DFT results

At the B2GP-PLYP-D3(BJ)//ωB97X-D3(BJ) level, the gas-phase dissociative ionization e⁻ + TeBr → Te + Br⁺ + 2 e⁻ (remark: not checked against measurements) shows a thermodynamic threshold energy at 0 K of 13.85 eV.
According to ωB97M-V//ωB97X-D3(BJ), the gas-phase dissociation SiCpF3⁺ → SiF3⁺ + Cp (remark: not checked against measurements) has a dissociation energy at 0 K of 3.91 eV.
According to one-shot HSE06 on r2SCAN+rVV10 orbitals and geometries, a free-standing (101) film of 8 cation layers cut from polar orthorhombic (Pca21) HfO2 (polar axis c, with 3 H2O taken up on each face per 36 Å² cell) (remark: this method missed its lab check; it may have no barrier to the lower form; sensitive to the arrangement of H; only metastable; the k-mesh can miss a band edge) has a bulk-referenced ionization potential of the positively polarized surface of 5.18 eV and an ionisation potential from the bulk valence band maximum at the negatively polarised face of 8.27 eV.
At the r2SCAN level, an H atom (neighbours Zn at 1.74 Å (which has 3 O), Zn at 1.85 Å (4 O), In at 2.13 Å (6 O); nearest O at 2.18 and 2.34 Å) with the most spin in its sphere at interstitial H (charge 0; as H on metal; nearest metals Zn at 1.7 Å, Zn at 1.9 Å, In at 2.1 Å, In at 2.7 Å and Zn at 3.1 Å) in a-InZnO (In:Zn = 1:3) (remark: a learned potential made the glass; the structure isn't a minimum in HSE06; this form is never the stable one in HSE06) shows an integrated s spin density within the atom's PAW sphere of 0.168 electrons.
At the r2SCAN+rVV10//rev-vdW-DF2 level, *BH3 + *F → *BH2 + *HF on Mo(110) (remark: not checked against measurements) shows a reaction energy at infinite separation of the adsorbed species of 1.59 eV.
At the ωB97M-V//r2SCAN+rVV10 with a CCSD(T) cluster correction level, the reaction H* + H* → H2(g) (recombinative desorption; both atoms leave one Ge atom) with both atoms from the first of two neighbouring top atoms that aren't dimerised (GeH-H and GeH-H) on H-covered Ge(001)-2×1 (2.56 nm² cell) (remark: not checked against measurements; includes a rearrangement after desorption) shows an energy of desorption of the gaseous product of -0.08 eV.
According to DD-PBE0 on HSE06 geometries, B on Si's site next to interstitial C in diamond cubic Si [Fd-3m] (charge 0, spin 1/2, about C2v symmetry, nucleus: Si with 4 Si at 2.34 to 2.36 Å, 3.37 Å from the atom with the most spin, mean of 4 alike) has a Voronoi spin population of the atom of 0.026 electrons.
At the ωB97X-D3(BJ) level, gaseous TeHMe (name: hydrido(methyl)tellurium) shows a Te partial atomic charge (Hirshfeld) of 0.02 e, a Hirshfeld charge of the monatomic H ligand on the Te center of 0.00 e and a sum of Hirshfeld atomic charges over the CH3 ligand of -0.02 e.
At the PBEsol level, the Si adatom on Pt-terminated I4/mmm Pt2Si(101) (ideal cut, lowest-energy termination) (remark: the same calculation in r2SCAN missed its lab check on pure metals' adatoms; this ideal face wouldn't be stable in equilibrium) shows an E_m∥, migration barrier in the [010] direction of 0.48 eV, a diffusion activation energy parallel to [010], including the defect formation energy, for the stoichiometric crystal at 300 °C of 1.40 eV, a barrier height for migration crosswise to [010] of 0.48 eV and a Q_⊥ (E_f + E_m) for diffusion perpendicular to [010], stoichiometric crystal at 300 °C of 1.40 eV.
At the transition-state theory on rev-vdW-DF2//r2SCAN+rVV10 level, trimethoxy(propyl)silane adsorbed on bare TiN(100) surface (surface cell area 1.16 nm²) (remark: not checked against measurements; crowded by its periodic images) shows an Arrhenius desorption activation energy of the intact molecule at 250 °C of 1.84 eV, a base-10 logarithm of the rate constant for desorption of the intact molecule in s⁻¹ at 150 °C of 0.5, a base-10 logarithm of the rate constant for desorption of the intact molecule in s⁻¹ at 250 °C of 4.7, a base-10 logarithm of the rate constant for desorption of the intact molecule in s⁻¹ at 350 °C of 7.6 and a base-10 logarithm of the rate constant for desorption of the intact molecule in s⁻¹ at 450 °C of 9.6.
According to LAK on r2SCAN geometries, an O atom (bonded to 1 In, 1 Ga and 1 Zn at 1.87 to 2.10 Å) in amorphous In-Ga-Zn oxide (In:Ga:Zn = 1:1:4) (defect-free, quenched sample 1) (remark: such values missed their lab check; a learned potential made the glass) has a ¹⁷O quadrupole coupling C_Q (eQV_zz/h) of 5.07 MHz.
According to r2SCAN, an H atom (neighbours Zn at 1.67 Å (which has 3 O), In at 2.12 Å (4 O); nearest O at 2.61 and 2.64 Å) at interstitial H (charge -1; as H on metal; nearest metals Zn at 1.7 Å, In at 2.1 Å, Zn at 2.9 Å, In at 2.9 Å and Ga at 3.3 Å) in low-density amorphous InGaZnO4 (4.75 g/cm³) (remark: such values missed their lab check, which had only other elements; a learned potential made the glass; usually not the lowest form at this charge) has a ²H NMR quadrupolar coupling parameter C_Q of 0.046 MHz and a η_Q of 0.33.
According to PBEsol, rutile TiO2 with 2 Si for Ti in 8 formula units (one quasi-random cell, stress-free, space group Cm, the ideal rutile cell's axes a ≤ b) (remark: the same calculation in r2SCAN+rVV10 missed its lab check; the cell is polar, so this may be a frozen ferroelectric's response; undoped rutile TiO2 comes out much too soft) has a polar soft-mode frequency ω_SM along a of 18 cm-1, a frequency of the soft mode polarized along b of 18 cm-1, a frequency of the c-polarised soft phonon of 195 cm-1, a fraction of the a-axis ionic permittivity due to the soft mode of 0.79, a soft-mode fraction of the ionic dielectric constant along b of 0.79 and a soft-mode fraction of the ionic dielectric constant along c of 0.12.
At the optB88-vdW//r2SCAN+rVV10 level, the reaction MoCl5 → MoCl4* + Cl* at a full inhibitor layer of iodoethane (bound by EtI → C2H4* + I* + ½ H2; 2.7 per nm²), less one molecule per cell, on bare W(110) slab (surface cell area 1.48 nm²) (remark: not checked against measurements; an unconfirmed saddle; the inhibitors move aside, over an unknown barrier; the reference layer relaxed to a lower form) shows a transition-state energy referenced to the reactants at infinite separation of -5.16 eV, an activation energy E_a referenced to the adsorbed state of 0.27 eV and a change in transition-state energy on inhibition, inhibited minus uninhibited, most favourable site on each surface of 0.84 eV.
At the r2SCAN+rVV10 level, one NH3 molecule in amorphous BN with sp² bonding (guest in the most stable position of one cell, its centre 2.39 Å from the nearest atom of the empty glass, nearest guest–host pair N–B at 1.55 Å) (remark: not checked against measurements; the glass is a bond-switching model; bonds of the glass change; for the intact gas, which may also react with the glass; counted from a lower form of the glass) shows a dissolution energy (referenced to the free gas, negative if favorable) of -3.25 eV and a solution-energy zero-point correction ΔE_ZPE of 0.14 eV.
According to HSE06 on r2SCAN geometries, an O atom (bonded to 1 In and 2 Ga; to 2 In and 2 Ga without the defect; 2.91 Å from the defect) at an O vacancy holding two H (charge 0; as two H on metals; the missing O was bonded to 2 In and 1 Ga; nearest metals Ga at 1.9 Å, In at 2.1 Å, In at 2.2 Å, Ga at 3.6 Å and In at 3.7 Å) in a-InGaO (In:Ga = 1:1) (remark: such values missed their lab check; a learned potential made the glass) has a ¹⁷O quadrupole coupling C_Q (eQV_zz/h) of 4.55 MHz.
According to LAK on r2SCAN geometries, a Ga atom (neighbours O at 1.81, 1.84, 1.86 and 1.94 Å; nearest metal Ga at 3.06 Å; 3.1 Å from the defect) at an O vacancy (charge +1; the missing O was bonded to 2 Ga and 2 Zn; nearest metals Ga at 2.0 Å, Ga at 2.1 Å, Zn at 2.5 Å, Zn at 2.7 Å and Ga at 3.1 Å) in amorphous Ga-Zn oxide (Ga:Zn = 5:1) (remark: not checked against measurements; a learned potential made the glass; the isotropic part lacks core polarization; this form is never the stable one in HSE06) has an A_iso(⁶⁹Ga) of 123 MHz, a ⁶⁹Ga hyperfine tensor principal component with the smallest absolute value of 120 MHz, a gallium-69 principal hyperfine parameter A of intermediate magnitude of 120 MHz and a principal ⁶⁹Ga HFCC (largest in magnitude) of 128 MHz.
At the PBEsol level, ordered C-for-Al substitution (1 per 8 Al sites) in aluminum nitride [P63mc, hexagonal] (WZ structure, P3m1 Al7CN8 cell, charge state q = 0, tension ∥ [0001], other σ_ij = 0) shows a σ_true at 1% tensile strain of 2.80 GPa, a σ_true at 2.5% tensile strain of 7.27 GPa, a σ_true at 5% tensile strain of 14.9 GPa, a σ_true at 7.5% tensile strain of 22.2 GPa, a σ_true at 8.8% tensile strain of 25.2 GPa and a σ_true at 10% tensile strain of 27.3 GPa.
At the r2SCAN-D4//ωB97X-D3(BJ) level, the gas-phase dissociative ionization e⁻ + Si(vinyl)2 → Si(vinyl) + C2H3⁺ + 2 e⁻ (remark: not checked against measurements) shows a thermodynamic threshold energy at 0 K of 12.07 eV.
At the LDA on r2SCAN+rVV10 geometries level, the 180° domain wall on the (10-10) plane in wurtzite Al0.833Y0.167N (zigzag inversion domain wall IDB*, one random distribution of the alloying elements, 216 sites in the model) (remark: not checked against measurements) shows a domain-wall energy of 187 mJ/m² and a mean areal energy barrier for flat-wall motion over one step of 467 mJ/m².
According to PBEsol, zinc- and tungsten-codoped wurtzite AlN, with 6.25% and 2.08% of cation sites occupied, respectively (stress-free, single Al44Zn3WN48 special quasirandom structure, collective polarization reversal through the hexagonal-BN-like intermediate) (remark: the same calculation in r2SCAN+rVV10 missed its lab check; real films switch at far lower fields) has an intrinsic E_c from the steepest slope of the path (forward) of 24.1 MV/cm and an intrinsic coercive field from max. dE/dP along the path, backward switching of 24.9 MV/cm.
At the PBEsol level, polar orthorhombic (Pca21) ZrO2 with Y on 6.25% of the cation sites and compensating vacancies on 1.56% of the O sites ((111) thin film, in-plane biaxial strain +1%, one Zr30Y2O63 quasirandom supercell, homogeneous ferroelectric switching with the path passing through the tetragonal polymorph) (remark: not checked against measurements) shows a transition-state energy for polarization switching, relative to the initial polar state of 27.7 meV per formula unit, an energy difference between the reversed and initial states at fixed dopant positions of 11.7 meV per formula unit and a half the switched polarization along c of 46.5 μC cm⁻².
According to rev-vdW-DF2, bond cleavage in Mo(NH)(CO)2* yielding MoN(CO)2* and H* on the Mo/N-terminated (001) facet of β-phase Mo2N has a N-H separation at the saddle point for the dissociating bond of 1.39 angstrom, an abs(ν_imag) at the TS, rigid slab of 1238 cm-1, a q_Bader(ads) at the TS of -1.54 e and a zero-point energy correction to the forward activation energy of -0.19 eV.
According to LAK on r2SCAN geometries, an In atom (bonded to 6 O; 3.50 Å from the defect) at interstitial H (charge -1; as a hydroxyl; nearest metals Zn at 2.3 Å, Zn at 2.6 Å, Zn at 2.6 Å, In at 2.7 Å and Ga at 3.0 Å) in amorphous 5:1:3 indium-gallium-zinc oxide (remark: such values missed their lab check, which had only other elements; a learned potential made the glass; it may ionize in a larger cell; metals trap two of the electrons, and in HSE06 such forms are almost never as stable as charge +1) has a ¹¹⁵In C_Q of -140 MHz.